Simulation summary

Formula; Space group; System; Theory; Remark; Result
rock-salt MnN; Fm-3m; Pb substituting for Mn, 1 in 16; r2SCAN; not the ground state; "density of states within about 0.4 eV of the Fermi energy 0.385 states/eV per atom; spin polarisation in the vicinity of the Fermi level 36.47 %; maximum atom-resolved spin moment 3.606 μ_B"
NiP2 (nickel diphosphide); Pnnm, no. 58; substitutional Co on the Ni site (Co(Ni)), sublattice concentration 1/8; PBEsol+DMFT; -; "largest local d moment surviving at long times in the paramagnet 0.036 μ_B; largest unscreened (instantaneous) d-shell local moment 1.311 μ_B"
Zr2TiMnS6; R3; neutral Zr vacancy (site 1 of 2), 30-atom cell, from the pure elements; r2SCAN; doubtful: it includes the strain energy of another functional's geometry; formation energy E_f 3.91 eV
Al1 As2 Ga3 Sb2; Pm, no. 6; neutral Al antisite on the Sb site (Al(Sb)) (next to 4 Ga), 32-atom cell, chemical potentials of the pure elements; HSE06; doubtful: it includes the strain energy of another functional's geometry; formation energy E_f 2.03 eV
Ag2 Al1 Cu1; P4mm, no. 99; substitutional Sn on the Al site (Sn(Al)), sublattice concentration 1/8; AM05; -; density of states within about 0.4 eV of the Fermi energy 0.252 states/eV per atom
Ag2IrF6; P-31m; Hg substituting for Ag, 1 in 6; HISS; -; "total spin magnetic moment of the cell 2 μ_B; maximum atom-resolved spin moment 0.431 μ_B"
Mg2Ru2Sn; P4/mbm; (100) surface, 13.2 Å film; HSE06; -; calculated band gap 0.00 eV
Al1 Ga5 Sn1; P4/mmm, no. 123; neutral H in an interstitial position (H(i)), 28-atom cell, chemical potentials of the pure elements; PET-OMAD-S (machine-learned potential); -; formation energy E_f 1.15 eV
Bi2 Ge4 Nb1 O12 Ta1; P1, no. 1; -; r2SCAN+rVV10; doubtful: it includes the strain energy of another functional's geometry; ΔHf -1.76 eV/atom
Sc6 Si1 Sn2; P-62m, no. 189; -; HSE06; -; density of states within about 0.2 eV of the Fermi energy 0.714 states/eV per atom
LiTiP2O7; P21; As substituting for P (site 2 of 2), 1 in 8; PBEsol+DMFT; -; "largest local d moment surviving at long times in the paramagnet 0.991 μ_B; largest unscreened (instantaneous) d-shell local moment 1.356 μ_B"
Ca5 Ga2 N4; P2_1/c, no. 14; substitutional Sc on the Ca site (Sc(Ca)) (site 3 of 3), sublattice concentration 1/20; r2SCAN; doubtful: the moment doesn't fit the electron count, so bands are partly filled on this k-mesh; "total spin magnetic moment of the cell 2.688 μ_B; maximum atom-resolved spin moment 0.054 μ_B"
Al2 Pd1; Fm-3m, no. 225; substitutional Ru on the Al site (Ru(Al)), sublattice concentration 1/32; r2SCAN; doubtful; density of states within about 0.4 eV of the Fermi energy 0.382 states/eV per atom
Al3 Ni2 Pt1; P-3m1, no. 164; (10-10) surface plane, 10.8 Å thin film; HISS; -; calculated band gap 0.00 eV
As3 K2 Mo3; P-6m2, no. 187; substitutional Ge on the As site (Ge(As)) (site 1 of 2), sublattice concentration 1/12; PBEsol; -; energy of substitution 1.10 eV
Br4 Cd1 Na2; Cmmm, no. 65; -; r2SCAN; -; average volume per atom 29.3 A^3/atom